First-principles data

RPA@r2SCAN predicts that NbRh₂Cu in #123 has a ΔEf of -0.4 eV/atom.